First-principles data

1. MgO (space group Fm-3m), S on O's site, charge +3, spin 1/2, about C1 symmetry, nucleus: Mg with 5 O at 1.91 to 2.17 Å and 1 S at 2.35 Å, 2.35 Å from the atom with the most spin: HSE06 (remark: this charge is never the stable one; the isotropic part lacks core polarization) isotropic ²⁵Mg hyperfine coupling a 2.92 MHz, axial ²⁵Mg hyperfine coupling b (A∥ = a + 2b) -0.49 MHz